- amorphous ternary oxide containing indium and zinc in a mole ratio of 1 to 1, O atom (bonded to 2 In and 1 Zn at 2.01 to 2.24 Å), pristine, quenched model 1: HSE06 on r2SCAN geometries (remark: such values missed their lab check; a learned potential made the glass) quadrupole coupling C_Q of ¹⁷O 1.64 MHz
- interstitial Pd inside the layer in free-standing monolayer 2H-WSe2: HSE06 (remark: the same atoms are lower as another defect; such sites, shapes and spins missed their lab check) net spin moment (charge +2) 0.0 μB, distance from the Pd atom to its nearest neighbour, Se (charge +2) 2.38 Å, Bader charge of the Pd atom (charge +2) -0.19 e, net spin moment (charge +1) 1 μB, distance from the Pd atom to its nearest neighbour, Se (charge +1) 2.38 Å, Bader charge of the Pd atom (charge +1) -0.17 e